DFT results

hydrogen-terminated Si(001)-2×1 surface, in-plane strain −1.5% (positive = tensile), reaction BH3(g) + H* → BH2* + H2(g) (exchange with a surface group; the two bonds swap partners) at a surface Si atom, surface cell area 2.29 nm² by ωB97M-V//r2SCAN+rVV10 with a CCSD(T) cluster correction (remark: not checked against measurements) → adsorption energy before reaction (negative if bound) -0.61 eV, net reaction energy including product desorption, from separated reactants to separated products 0.11 eV, reaction energy excluding product desorption (separated reactants to adsorbed products) 0.09 eV, energy cost of desorbing the gaseous product from the surface 0.03 eV
α-cristobalite SiO₂(101) with single silanols (one OH per surface Si) at 4.9 per nm², reaction O-SiMe2(NMe2)* + NH2 → O-SiMe2(NMeCH2)* + NH3 (hydrogen abstraction by a radical; following O-H* + SiMe2(NMe2)2 → O-SiMe2(NMe2)* + HNMe2; the grafted Si is bonded to one O of the surface), surface cell area 1.63 nm² by RPBE//r2SCAN+rVV10 (remark: not checked against measurements) → adsorption energy before reaction (negative if bound) -0.04 eV, net reaction energy including product desorption, from separated reactants to separated products -0.69 eV, reaction energy excluding product desorption (separated reactants to adsorbed products) -0.75 eV, energy cost of desorbing the gaseous product from the surface 0.06 eV